Simulation summary

Formula; Symmetry; System; Method; Remark; Result
hexagonal Zr₆CoAs₂; P6̄2m; -; DFT (r2SCAN); -; maximum phonon energy 30 meV
tetragonal Ba₂Ca₂As₂O; I4/mmm; at 300 K; r²SCAN+rVV10; -; "frequency at 50% cumulative lattice thermal conductivity for 100 nm grains 69 cm-1; frequency at 90% cumulative lattice thermal conductivity for 100 nm grains 279 cm-1"
monoclinic indium metaphosphate; Cc; -; DFT (r2SCAN); -; "indium phonon band centre 173 cm-1; phosphorus phonon band centre 648 cm-1; oxygen phonon band centre 531 cm-1"
orthorhombic PtGeS; Pca2₁; hole carriers; r²SCAN + SOC; The undoped crystal's own electrons and holes change the coefficient by 10 μV/K or more up to 10¹⁸ per cm³ at 900 K, and the second set's often at heavier doping and lower temperature too. Those values hang on the gap, and on giving electrons and holes the same relaxation time. r2SCAN usually makes a gap too narrow. HSE06 gives these bands a gap of 1.39 eV; "Seebeck coefficient α for a doping density of 1e+18/cm³ at room temperature 549 μV K⁻¹; Seebeck coefficient α for a doping density of 1e+19/cm³ at room temperature 356 μV K⁻¹; Seebeck coefficient α for a doping density of 1e+20/cm³ at room temperature 189 μV K⁻¹; Seebeck coefficient α for a doping density of 1e+21/cm³ at room temperature 66 μV K⁻¹"
trigonal niobium subcarbide; P3̄m1; -; r²SCAN + SOC; The undoped crystal's own electrons and holes change the coefficient by 10 μV/K or more up to 10²¹ per cm³ at 300 K, up to 10²¹ at 600 K and up to 10²¹ at 900 K, and the second set's often at heavier doping and lower temperature too. Those values, of which some even have their sign reversed, hang on the overlap, and on giving electrons and holes the same relaxation time. r2SCAN can close a real gap. HSE06 gives these bands no gap; "σ/τ (undoped, 300 K) 180 ×10¹⁸ per Ω m s; σ/τ (undoped, 600 K) 190 ×10¹⁸ per Ω m s; σ/τ (undoped, 900 K) 210 ×10¹⁸ per Ω m s"
hexagonal Ba₄Zn₃F₁₄; P6̄2m; hole carriers; r²SCAN + SOC; The holes are so heavy that they may hop rather than move in bands, which the calculation assumes; "Seebeck coefficient α for a doping density of 1e+18/cm³ at 600 K 919 μV K⁻¹; Seebeck coefficient α for a doping density of 1e+19/cm³ at 600 K 720 μV K⁻¹; Seebeck coefficient α for a doping density of 1e+20/cm³ at 600 K 522 μV K⁻¹; Seebeck coefficient α for a doping density of 1e+21/cm³ at 600 K 319 μV K⁻¹"
triclinic C₆H₁₀N₄O₈S₂Zn; P1̄; -; r²SCAN and r²SCAN+rVV10; -; highest LO frequency of the IR-active modes 3638 cm-1
tetragonal Sr₂Ca₂BiSbO; I4mm; -; r²SCAN+rVV10; -; "average on-site force constant of Sr 64 N/m; average on-site force constant of Ca 93 N/m; average on-site force constant of Bi 80 N/m; average on-site force constant of Sb 81 N/m; average on-site force constant of O 82 N/m"